Calculated properties

According to DFT (LDA), YZrN₂ (#166) has a bulk modulus of 233 GPa.

At the DFT-r2SCAN level, NdTa2O6 (Pmma) shows a least plasma energy over polarisations of 2.15 eV, a ratio of the second-greatest to the greatest of the three principal plasma energies of 0.86, a share of sunlight that a flat surface absorbs of 69 %, a transmittance of daylight through a film 10 nm thick of 93 %, a plasmonic quality −ε1/ε2 at 633 nm of 0.00 and a reflectance at 633 nm of 10 %.

According to a fit to the RPA's screening (on r2SCAN's bands), monoclinic LiVO₃ has an inverse range of the screening of 1.34 Å⁻¹.

At the a learned potential level, Co₃RuB₅ (#63) (pair: Co Ru) shows a cost of the cheapest exchange of two atoms by a learned potential, in cells that it relaxed and DFT didn't of -0.03 eV and a height of the lowest other order in the smallest cells, or in any if it lies clearly below the crystal, by a learned potential, in cells that it relaxed and DFT didn't of 10 meV per atom.

At the DFT-HSE06 level, MgGa2O4 (Pnma) shows a computed least direct gap of 4.95 eV and a computed band gap with spin-orbit coupling of 4.86 eV.

At the DFT-r2SCAN level, FeNi₂Zn (#123) (remark: the magnetic order is undecided) shows a magnetic moment of 0.97 μB/atom.

At the DD-r2SCANH with spin-orbit coupling level, ZnGa₂GeN₄ (#121) shows an excess of the least direct gap over the band gap by DD-r2SCANH of 0.00 eV.

According to DFT-r2SCAN, Ti₃GaO (#63) has a magnetic moment of 0.00 μB/atom.

According to DFT-r2SCAN, the (051) surface of Fe2Pt3 (Fdd2) has a surface energy of 1.84 J/m2.

At the DFT-HSE06 level, TiNb3O6 (P6322) shows a computed band gap of 1.40 eV.

At the DFT-HSE06 level, Ga₆N (#71) shows a volume of 19.1 Å³/atom.

At the r2SCAN+rVV10 level, the (10-14) surface of calcite-type ScBO3 (R-3c) shows an ionization potential of 7.12 eV.

According to r2SCAN with the gap of HSE06, with independent particles, ordered Sn₀.₅Ge₀.₅O (#99) has a film's extinction coefficient k at 248 nm of 1.60 and a film's refractive index n at 248 nm of 2.64.

At the r2SCAN+rVV10 level, LiGa₂AlTe₃ (#13) shows a bulk modulus of 39 GPa.

At the DFT-r2SCAN level, Ag₂ZnIn₇ (#139) shows a formation energy of 0.01 eV/atom.

At the r2SCAN, from the optical spectrum level, ScMg₃Si₄ (#25) shows a plasma energy of the free electrons of 3.65 eV.

According to DFT-HSE06, KInO₂ (#166) has a computed least direct gap of 3.87 eV.

According to r2SCAN+rVV10, RuRh₃AgP₁₂ (#148) has a volume of 15.3 Å³/atom.

At the Boltzmann equation in PET-MAD, on a structure that the potential relaxed and DFT didn't level, ZnNiPt2O6 (Cmmm) (temperature: 300) shows a mean lattice thermal conductivity at 300 K by the Boltzmann equation in a learned potential of 22.27 W/(m K), a lattice thermal conductivity in its best direction at 300 K by the Boltzmann equation in a learned potential of 35.43 W/(m K), a lattice thermal conductivity in its worst direction at 300 K by the Boltzmann equation in a learned potential of 11.25 W/(m K), a ratio of the best direction's lattice thermal conductivity to the worst's at 300 K by the Boltzmann equation in a learned potential of 3.15, a mean lattice thermal conductivity with one isotope of each element at 300 K by the Boltzmann equation in a learned potential of 22.73 W/(m K) and a mean width of the phonons, as a share of their frequency, at 300 K by the Boltzmann equation in a learned potential of 1.55 %.

According to DFT-r2SCAN, Mn5RuAl3B6 (Amm2) has a volume of 9.7 Å³/atom.

According to DFT-r2SCAN, FeCo2Be (Fm-3m) has a largest atomic moment of 2.74 μB, a magnetisation of 1.48 T, a size of the spin polarisation at Fermi level of 44 % and a lead of parallel spins over the best other order of 120 meV per magnetic atom.

At the DFT-r2SCAN level, SmScO₃ (#62) (remark: with a line 99% as strong at 216 cm⁻¹) shows a strongest Raman line between 120 and 400 cm⁻¹ of 319 cm⁻¹.

At the DFT-r2SCAN level, ScTi₄N₅ (#139) shows a volume of 9.8 Å³/atom.

At the r2SCAN+rVV10 level, TlTe₃ (#229) shows a volume of 31.9 Å³/atom.

At the DFT-HSE06 level, Ba₂YAg₅S₆ (#12) shows a computed least direct gap of 2.45 eV.

At the DFT-r2SCAN level, the (112) surface of ScHfB4 (Pmma) shows a surface energy of 2.83 J/m2.

According to r2SCAN with independent particles and HSE06's gap, at 470 nm, scheelite-type NaReO₄ (gap: HSE06, wavelength: 470, thickness: 500) has a refractive index at 470 nm, if that lies below the direct gap of 2.00 and a birefringence at 470 nm, if that lies below the direct gap of 0.006.

At the Boltzmann equation in r2SCAN level, Be₂GeSiN₄ (#31) (temperature: 300) shows a mean lattice thermal conductivity at 300 K by the Boltzmann equation in r2SCAN of 80.37 W/(m K), a lattice thermal conductivity in r2SCAN at 300 K in the worst direction of 68.1 W/(m K), a ratio of the best direction's lattice thermal conductivity to the worst's at 300 K by the Boltzmann equation in r2SCAN of 1.34, a mean width of the phonons, as a share of their frequency, at 300 K by the Boltzmann equation in r2SCAN of 0.21 % and a share of the lattice thermal conductivity that is tunnelling between modes at 300 K by the Boltzmann equation in r2SCAN of 0.25 %.

At the DFT-r2SCAN level, Sr₄Bi₂O (#139) shows a volume of 31.6 Å³/atom.

At the DFT-r2SCAN level, Zr₉S₂(011) (#14) shows a surface energy of 1.59 J/m2.

According to r2SCAN+rVV10, LaRhS₃ (#62) has a magnetic moment of 0.00 μB/atom.

At the DFT-r2SCAN level, Zr₃GeO(010) (#63) shows a surface energy of 1.61 J/m2.